1. interface between Sc₃Si₅ and AlGaAs₂(001): r²SCAN interface energy 0.25 J/m²
2. interface between Hf₂Si and Si(111), with interfacial N: r²SCAN interface energy 0.38 J/m²
3. interface between Sc and CdSe(0001̄): r²SCAN interface energy -1.82 J/m²
4. interface between ScGe and GaAs(100): r²SCAN interface energy -0.63 J/m²
5. PdSi on InGaP2(110): r²SCAN interface energy 0.78 J/m²
6. interface between LuSi and SiGe(100): r²SCAN interface energy 0.87 J/m²
7. interface between Ag and O-terminated diamond(100): r²SCAN interface energy -0.89 J/m²
8. Ti2Pd3 on AlGaN2(10-10): r²SCAN interface energy 0.42 J/m²
9. interface between CoSi and Si(110), with interfacial Sc: r²SCAN interface energy 0.88 J/m²
10. interface between ScB₁₂ and AlGaN₂(101̄0): r²SCAN interface energy 1.79 J/m²
11. VPt on Ge(001): r²SCAN interface energy 0.75 J/m²
12. TiSi2 on Si(001), with segregated Pt: r²SCAN interface energy 1.04 J/m²